Calculated properties

At the rev-vdW-DF2 level, a 2D sheet of TaS$_{2}$H (R3m) (4L) (remark: doubtful) shows an electron affinity χ of 4.4 eV.